Computed values

We ran HSE06 on tetragonal ZrTaMo2Ge2 [P4mm, #99] (remark: doubtful: the cell is unstable against strain in DFT) and found that its C11 is 208.7 GPa, its C12 is 256.9 GPa, its C13 is 123.7 GPa, its C33 is 390.0 GPa and its C44 is 84.73 GPa.
When cubic Ra2ZnSeO6 [Fm-3m, #225] is calculated with LDA (remark: doubtful: the cell is unstable against strain in DFT), the C11 is 125.7 GPa, the C12 is 142.5 GPa and the C44 is 97.92 GPa.
When cubic ScZrIr2 [Fm-3m, #225] is calculated with PBEsol (remark: doubtful: the cell is unstable against strain in DFT), the C11 is 147.8 GPa, the C12 is 216.0 GPa and the C44 is 77.01 GPa.
When tetragonal TiNb7 [P4/mmm, #123] is calculated with SevenNet-l3i5 (machine-learned potential), the C11 is 178.0 GPa, the C12 is 179.7 GPa, the C13 is 144.5 GPa, the C33 is 206.5 GPa and the C44 is -2.71 GPa.
When Ag3AuInSn [P3m1] is calculated with PBEsol (remark: doubtful: the cell is unstable against strain in DFT), the C11 is 112.2 GPa, the C12 is 106.3 GPa, the C13 is 69.85 GPa, the C33 is 141.5 GPa and the C44 is 1.21 GPa.
We ran SevenNet-0 (machine-learned potential) on hexagonal InSeF [P63mc, #186] (remark: doubtful: the cell is unstable against strain in DFT) and found that its C11 is 42.20 GPa, its C12 is 119.7 GPa, its C13 is 53.92 GPa, its C33 is 89.60 GPa and its C44 is 24.29 GPa.
When tetragonal PdNiCuSi [I-4m2, #119] is calculated with MACE-MPA-0 (machine-learned potential) (remark: doubtful: the cell is unstable against strain in DFT), the C11 is 180.5 GPa, the C12 is 185.7 GPa, the C13 is 171.2 GPa, the C33 is 228.2 GPa and the C44 is 59.50 GPa.
When tetragonal V4CoAg [P4/mmm, #123] is calculated with SevenNet-l3i5 (machine-learned potential) (remark: doubtful: the cell is unstable against strain in DFT), the C11 is 229.9 GPa, the C12 is 64.67 GPa, the C13 is 150.3 GPa, the C33 is 210.4 GPa and the C44 is 49.30 GPa.
When hexagonal MoGeSi [P-62m, #189] is calculated with PBEsol (remark: doubtful: the cell is unstable against strain in DFT), the C11 is 175.9 GPa, the C12 is 224.1 GPa, the C13 is 103.0 GPa, the C33 is 242.1 GPa and the C44 is -368.9 GPa.
When tetragonal Rh2ZnSi2 [P4/mbm, #127] is calculated with SevenNet-0 (machine-learned potential), the C11 is 133.2 GPa, the C12 is 219.7 GPa, the C13 is 116.8 GPa, the C33 is 225.9 GPa and the C44 is 7.47 GPa.
We ran PET-OMAD-S (machine-learned potential) on tetragonal Pd4Zn2AgSn [P4/mmm, #123] and found that its C11 is 229.6 GPa, its C12 is 72.83 GPa, its C13 is 130.8 GPa, its C33 is 186.4 GPa and its C44 is 52.21 GPa.
When cubic TaFeAuAl [F-43m, #216] is calculated with PET-OMat-S (machine-learned potential) (remark: not the ground state), the C11 is 160.4 GPa, the C12 is 168.1 GPa and the C44 is 47.14 GPa.
We ran PBEsol on cubic SrSc2Se4 [Fd-3m, #227] and found that its C11 is 52.20 GPa, its C12 is 54.93 GPa and its C44 is 17.35 GPa.
We ran SevenNet-l3i5 (machine-learned potential) on cubic Sn3InO [Pm-3m, #221] and found that its C11 is 43.42 GPa, its C12 is 28.93 GPa and its C44 is -2.85 GPa.
When tetragonal Zn3SnTe4 [I-42m, #121] is calculated with PBEsol (remark: doubtful: the cell is unstable against strain in DFT), the C11 is 51.97 GPa, the C12 is 37.07 GPa, the C13 is 36.69 GPa, the C33 is 50.23 GPa and the C44 is -32.05 GPa.
We ran PET-OMAD-S (machine-learned potential) on tetragonal InZn5 [P4/mmm, #123] and found that its C11 is 75.26 GPa, its C12 is 85.88 GPa, its C13 is 56.75 GPa, its C33 is 94.03 GPa and its C44 is -13.20 GPa.